GGA-PBEsol predicts that monoclinic Zn2GeSiN4 [Pc] has a bulk modulus K of 194 GPa.

MACE-MPA-0 (machine-learned potential) predicts that monoclinic KTlAg6Se4 [Cm] has a bulk modulus K of 27 GPa.

PET-OMAD-S (machine-learned potential) gives hexagonal Be5Hf [P6/mmm] a bulk modulus K of 118 GPa.

PET-OMat-S (machine-learned potential) gives tetragonal Co2Ni2Al3In [I4mm] a bulk modulus K of 152 GPa.